Computed values

Formula  System  Functional  Remark  Hf 4f7/2 XPS binding energy referred to the vacuum level of the surface before adsorption and calibrated to a single measured peak [eV]
non-crystalline HfO$_{2}$ carrying 6.7 OH per nm² of surface  surface Hf atom (bonded to 6 O, and to Cl of the adsorbate; 3.2 Å below the adsorbate-free surface's top heavy atom) beside reacted SiCl4 (split into Cl3Si (on O) and Cl (on Hf)), surface concentration Γ = 0.84 nm⁻²  r²SCAN ΔSCF on r²SCAN+rVV10 geometries  its lab check passed, but had no case like this; one small patch, and a learned potential made the glass; its calibration, in a metal, may not carry over; other products may be lower; less sure for a transition metal in a compound  20.86